DFT results

When titanium substituting for scandium at the Σ3 (112)[1-10] symmetric tilt grain boundary in L1_2 Al3Sc (solute coverage of one atom per 1.64 nm²) is calculated with PBEsol (remark: not checked against measurements), the segregation energy at the most stable site, relative to a substitutional site in bulk Al3Sc (negative = favorable segregation) is -0.44 eV.